* uncoated beta-Ga₂O₃(010), ordered monolayer of the sulfonic acid C10H5F17O3S (R-SO3H → RSO3* + H*, R = 1H,1H,2H,2H-perfluorodecyl, H* on a surface anion): rev-vdW-DF2 (remark: not checked against measurements; the uncoated surface has a lower, rebuilt form; a small difference, which magnifies errors) differential reaction energy per molecule from 1.46 to 2.91 molecules/nm² (negative = favorable) -2.9 eV
* amorphous phase of In-Ga-Zn-O with 1:1:2 cation stoichiometry, Zn atom (bonded to 3 O and 1 H; to 4 O without the defect; 1.69 Å from the defect) at an O vacancy with one H 2.1 Å away (charge -1; as H on metal; the missing O was bonded to 1 Ga and 3 Zn; the metals nearest to the vacant site are Ga at 1.5 Å, Zn at 1.7 Å, Zn at 1.8 Å, Zn at 2.0 Å and Zn at 3.3 Å): HSE06 on r²SCAN geometries (remark: such values missed their lab check; a learned potential made the glass; it may ionize in a larger cell; metals trap two of the electrons, and in HSE06 such forms are almost never as stable as charge +1) C_Q (e²qQ/h) of ⁶⁷Zn -10.6 MHz
* Al–As bond oxidation in AlCl₂(H₂O)-AsH₂ (AlAs cluster model) by aqueous H₂O₂, 3 further explicit waters, etchant at 1 mol/L, multistep oxidation: ωB97M-V/SMD//B3LYP-D4 (remark: this method missed its lab check; includes the metal's uptake of water; the metal may hold too few waters) electronic energy of the reactant complex relative to the isolated reactants -58.7 kJ mol⁻¹, TS1 (H transfer) ΔE_el vs. infinitely separated reactants -9.0 kJ mol⁻¹, electronic energy of the first intermediate relative to the separated reactants (with the bond whole and no new group other than water on the metal) -111.0 kJ/mol, electronic energy of transition state 2, where the aluminum–oxygen bond forms, relative to infinitely separated reactants -77.9 kJ mol⁻¹, electronic energy of the second intermediate (bond intact, new non-water ligand on the metal) relative to separated reactants -97.5 kJ mol⁻¹, third transition-state electronic energy for 2 hydrogen transfers, referenced to infinitely separated reactants -65.1 kJ mol⁻¹
* tetragonal SrTiO₃(001) with a TiO₂ top layer, originally bare, after O-to-Cl substitution of 2.5 O per nm² at 2 Cl per replaced O, 1.21 nm² cell: r²SCAN+rVV10 (remark: from a provisional projection) pre-modification mean ICOHP of the back bonds to O that survive, at surface Ti that becomes bonded to 1 added Cl -4.93 eV, post-modification mean ICOHP of surviving back bonds to O at surface Ti bonded to 1 added Cl -4.74 eV
* I transfer from adsorbed SiFI₂ to the Mo/Si-terminated tetragonal MoSi₂(110) surface to give SiFI* and I*: rev-vdW-DF2 (remark: this method missed its lab check; the top lies below the separated reactants or products) activation barrier relative to the adsorbed reactant 0.15 eV
* tetragonal GeO₂, antimony–silicon defect pair (Sb_Ge–Si_Ge), charge +1, atom: O with 1 Si at 1.81 Å, 1 Ge at 1.96 Å and 1 Sb at 1.96 Å, 1.8 Å from the defect: PBEsol ΔSCF on r²SCAN geometries (remark: such values missed their lab check) ΔBE(O 1s) vs. defect-free bulk 0.67 eV
* α-cristobalite SiO₂(101) slab with single (Q3) silanols at a coverage of 4.9 nm⁻², surface O atom (bonded to H and Si, and to Fe of the adsorbate; level with the adsorbate-free surface's top heavy atom) beside the adsorbed product of the step O-Fe(C5H5)* + H2O → O-Fe(OH)* + CpH (earlier: FeCp2 binds at O-H and loses Cp as CpH), coverage 0.61 per nm²: HSE06 ΔSCF on r²SCAN+rVV10 geometries (remark: its lab check passed, but had no case like this; the product may have lower forms; less sure, as electrons probably drifted into a level that the hole pulls down) binding energy E_b of the oxygen 1s level with respect to the vacuum level of the surface without adsorbates (calibrated to one measured line) 539.45 eV, O 1s binding energy shift relative to the substrate peak 1.49 eV
* step CH₃OH* + Cl* → CH₃O* + HCl* on Mo(110) with a preadsorbed Cl coverage of 5.3 nm⁻², 1.12 nm² cell: harmonic transition-state theory on RPBE//rev-vdW-DF2 (remark: the layer rearranges into a higher form than its reference, and a lower one may exist) log10 of the forward rate constant in s⁻¹ at 200 °C, per site at unit coverages 4.3, log10 of the forward rate constant in s⁻¹ at 300 °C, per site at unit coverages 5.9, log10 of the forward rate constant in s⁻¹ at 400 °C, per site at unit coverages 7.1
* β-Si₃N₄(0001) with OH and NH coverages of 6.0 and 6.0 nm⁻², band of the N-H stretch of weakly hydrogen-bonded NH bonded to two Si (one mode per cell) at the reacting site after the step O-H* + SiMe3(NMe2) → O-SiMe3* + HNMe2, 1.5 nm² cell: r²SCAN+rVV10 (remark: not checked against measurements; the product may have lower forms) per-cell infrared absorption intensity for light polarized normal to the surface 26 km/mol
* reaction CoCp2* → Co(cyclo[CCHCHCHCH])(Cp)* + H* on Co/Si-terminated CoSi(100) precovered with 6.4 Cl per nm², 1.56 nm² cell: harmonic transition-state theory on r²SCAN+rVV10//rev-vdW-DF2 (remark: the same calculation in rev-vdW-DF2 missed its lab check on clean surfaces' barriers; includes a transfer of charge that depends on the cell, and is probably overstated; the slab's lower magnetic state isn't used; may be too fast, as any rise to the separated fragments isn't counted) 200 °C forward rate constant, log10(k/s⁻¹) 5.1, 300 °C forward rate constant, log10(k/s⁻¹) 6.4, 400 °C forward rate constant, log10(k/s⁻¹) 7.2
* anatase TiO2 with 2 La for Ti and 1 W for Ti in 16 formula units, lowest arrangement found, stress-free, space group P1, the ideal anatase cell's axes a ≤ b, single domain at 0 K and fixed strain: DFT (LDA) (remark: the same calculation in r2SCAN+rVV10 missed its lab check; seems to include a switch that may be irreversible; the cell is polar, so this may be a frozen ferroelectric's response) large-signal ε_r (E ∥ b, ±1 MV/cm) 76.3, induced polarization along b at 1 MV/cm (stiffer sense) 4.22 μC/cm², energy storage density at 1 MV/cm along b, in the stiffer direction 2.06 J/cm³, induced polarization along b at 1 MV/cm for the field polarity with the larger response 9.12 μC/cm², ESD at 1 MV/cm along b (softer bias polarity) 2.37 J/cm³
* gaseous Ni(MeCp)(allyl), name: (allyl)(methylcyclopentadienyl)nickel: G0W0@ωB97X-D3(BJ)//ωB97X-D3(BJ) (remark: not checked against measurements) vertical ionization energy from occupied level 7 (counted from the HOMO, degenerate levels as one) 11.1 eV, vertical ionization energy from occupied level 8 (counted from the HOMO, degenerate levels as one) 12.3 eV, vertical ionization energy from occupied level 9 (counted from the HOMO, degenerate levels as one) 12.6 eV, vertical ionization energy from occupied level 10 (counted from the HOMO, degenerate levels as one) 13.0 eV, vertical ionization energy from occupied level 11 (counted from the HOMO, degenerate levels as one) 13.2 eV, vertical ionization energy from occupied level 12 (counted from the HOMO, degenerate levels as one) 13.6 eV